amorphous SiO2 with 4.1 OH/nm², bis(ethylcyclopentadienyl)ruthenium adsorbed on a full inhibitor layer of 1,3-diisopropylimidazol-2-ylidene (bound by IiPr + H* → C9H17N2*; 0.7 per nm²), surface cell area 1.45 nm²; rev-vdW-DF2//r²SCAN+rVV10 (remark: not checked against measurements; one patch of a glass that a learned potential made; the slab has a lower form); adsorption energy for molecular (undissociated) adsorption, negative if favorable: -0.83 eV
clean (110) surface of molybdenum, MoCl5 adsorbed on a full inhibitor layer of trimethoxy(propyl)silane (bound by Si(nPr)(OMe)3 → SiC5H13O2* + CH2O* + ½ H2; 2.0 per nm²), surface cell area 1.54 nm²; r²SCAN+rVV10 (remark: not checked against measurements; the adsorbed precursor is ionized, so this holds only at about one per cell); adsorption energy for molecular (undissociated) adsorption, negative if favorable: -2.21 eV
bare Ru(0001), pentanenitrile adsorbed, 1.01 nm² cell; RPBE//r²SCAN+rVV10 (remark: not checked against measurements); adsorption energy for molecular (undissociated) adsorption, negative if favorable: -0.58 eV
amorphous Al2O3 with 7.2 OH per nm², WF6 adsorbed on a full inhibitor layer of bis(dimethylamino)dimethylsilane (bound by SiMe2(NMe2)2 + H* → SiC4H12N* + C2H7N; 1.8 per nm²), less one molecule per cell,, 1.11 nm² cell; HSE06-D3(BJ)//r²SCAN+rVV10 (remark: not checked against measurements; includes a rearrangement of the surface; one patch of a glass that a learned potential made; the slab has a lower form); adsorption energy for molecular (undissociated) adsorption, negative if favorable: -1.05 eV
TiN (100), bare, MoF6 adsorbed on a full inhibitor layer of acetic acid (bound by AcOH → C2H3O2* + ½ H2; 5.6 per nm²), less one molecule per cell,, surface cell area 1.78 nm²; r²SCAN+rVV10 (remark: not checked against measurements); adsorption energy for molecular (undissociated) adsorption, negative if favorable: -3.95 eV
clean (110) surface of tungsten, bis(cyclopentadienyl)dimethylhafnium adsorbed on a full inhibitor layer of ethanol (bound by EtOH → C2H5O* + ½ H2; 6.7 per nm²), surface cell area 1.48 nm²; optB88-vdW//r²SCAN+rVV10 (remark: not checked against measurements); adsorption energy for molecular (undissociated) adsorption, negative if favorable: -0.78 eV
amorphous HfO2 with 6.7 OH/nm², tricarbonyl(trimethylenemethane)ruthenium adsorbed on a full inhibitor layer of butylphosphonic acid (bound by BuPO3H2 + OH* → PC4H10O3* + H2O; 3.3 per nm²), less one molecule per cell,, surface cell area 1.19 nm²; ωB97M-V//r²SCAN+rVV10 (remark: not checked against measurements; one patch of a glass that a learned potential made); adsorption energy for molecular (undissociated) adsorption, negative if favorable: -0.77 eV
bare Cu(111), tris(dimethylamino)silane adsorbed, 0.88 nm² cell; r²SCAN+rVV10; adsorption energy for molecular (undissociated) adsorption, negative if favorable: -1.15 eV
amorphous Si3N4 with 4.3 NH2 and 4.3 NH per nm², RuO4 adsorbed on a full inhibitor layer of trichloro(propyl)silane (bound by Si(nPr)Cl3 + H* → SiC3H7Cl2* + HCl; 2.6 per nm²), 1.16 nm² cell; r²SCAN+rVV10 (remark: not checked against measurements; one patch of a glass that a learned potential made; the slab has a lower form); adsorption energy for molecular (undissociated) adsorption, negative if favorable: -0.45 eV
amorphous Ta2O5 with 4.7 OH/nm², tetrakis(dimethylamido)hafnium adsorbed on a full inhibitor layer of ethanol (bound by EtOH + OH* → C2H5O* + H2O; 4.7 per nm²), surface cell area 1.27 nm²; ωB97M-V//r²SCAN+rVV10 (remark: not checked against measurements; one patch of a glass that a learned potential made; the slab has a lower form); adsorption energy for molecular (undissociated) adsorption, negative if favorable: -1.72 eV